Within r2SCAN+rVV10//rev-vdW-DF2, RhCl(CO)₂* + B* -> Rh(CO)₂* + BCl* on Rh (100) (remark: this method puts whole depositions too far uphill) is found to have a reaction energy with each species adsorbed separately of 0.39 eV.

an additional copper atom in the amorphous TiN matrix (relaxed from the largest voids, mean over sites) was studied in RPBE on r2SCAN geometries (remark: the same calculation in r2SCAN missed its lab check; a learned potential made the glass; an estimate, as the glass settled further at some sites; single hops understate the barrier to diffusion), where its solution energy at the saddle point of the lowest-barrier hop, relative to bulk Cu equals 2.45 eV.

Within HISS, Ga substituting for Si near the a-SiO₂/a-InGaZnO₄ interface (1.3 Å into the amorphous SiO2 from interface 1, at a site bonded to 4 O) (remark: one site in one model; a metastable level in HSE06; the same calculation in HSE06 missed its lab check) is found to have a 0/-1 CTL referenced to the VBM of amorphous InGaZnO₄ of 0.90 eV.

the aqueous Ga(OH)₂(H₂O)-OGa(OH)₂(H₂O) + H₃PO₄ reaction (Ga–O cleavage, Ga₂O₃ cluster model) (3 further explicit waters, etchant at 1 mol/L, a path on which the metal first binds the new group) was studied in PBE0-D3(BJ)/SMD//B3LYP-D4 (remark: this method missed its lab check; includes the metal's uptake of water; the metal may hold too few waters; forms with a further bridge, which can be much lower, were left out), where its ΔG of the reactant complex vs. separated reactants (25 °C) equals -30.1 kJ mol⁻¹, its free energy of the Ga–O bond-forming transition state TS1 relative to the isolated reactants at 25 °C equals -4.7 kJ mol⁻¹, its Gibbs free energy of the intermediate (bond intact, new non-water ligand on the metal) relative to the separated reactants at 25 °C equals -38.6 kJ mol⁻¹ and its free energy of the second transition state (Ga–O bond breaking) relative to the isolated reactants at 25 °C equals -23.6 kJ mol⁻¹.

A Ga atom (neighbours O at 1.87, 1.89, 1.96, 1.97 and 2.03 Å; nearest metal Ga at 2.97 Å; 3.92 Å from the defect) at an O vacancy (charge +2; the missing O was bonded to 3 Ga; nearest metals Ga at 2.1 Å, Ga at 2.4 Å, Ga at 3.0 Å, Ga at 3.1 Å and Ga at 3.6 Å) in amorphous In-Ga oxide (In:Ga = 1:5) was studied in r2SCAN (remark: such values missed their lab check; a learned potential made the glass; includes a lasting rearrangement of the glass), where its ⁷¹Ga quadrupole coupling C_Q (eQV_zz/h) equals -13.6 MHz and its asymmetry parameter of the nuclear quadrupole interaction equals 0.75.

An O atom (of a hydroxyl; neighbours Zn at 1.97 Å (which has 4 O), Zn at 2.06 Å (4 O), Ga at 2.10 Å (5 O); H at 0.984 Å; 0.98 Å from the defect) at interstitial H (charge +1; as a hydroxyl; nearest metals Zn at 2.3 Å, Zn at 2.5 Å, Ga at 2.7 Å, Ga at 3.0 Å and In at 3.0 Å) in amorphous InGaZnO4 (cooled at 270 K/ps) was studied in LAK on r2SCAN geometries (remark: such values missed their lab check; a learned potential made the glass; the sign means little, as η is near 1), where its ¹⁷O quadrupole coupling constant (C_Q) equals -4.53 MHz and its asymmetry parameter of the nuclear quadrupole interaction equals 0.77.

A selenium–vacancy defect pair (Se(As)–V(As)) in zinc-blende GaAs (F4̄3m, cubic) (net spin 1 μB at charge +1 and 0 μB at charge 0) was studied in HSE06 (remark: one charge is never the lowest (negative U); one vibration describes it poorly; from an extrapolated curve; such values missed their lab check), where its S (q = +1, from the q = 0 geometry) equals 53.

Within r2SCAN + one-dimensional multiphonon theory with HSE06 coupling, carbon substituting for lanthanum in A-type La₂O₃ (net spin 1 μB at charge -2 and 2 μB at charge -3, in a metastable form at charge -2) (remark: one charge is never the lowest (negative U); the same atoms are lower as another defect; the carrier changes its orbital on the way; such values missed their lab check badly, and real capture can be far faster) is found to have a σn(T = 300 K) for direct multiphonon capture of an electron at a defect of charge -2 of 1e-17 cm².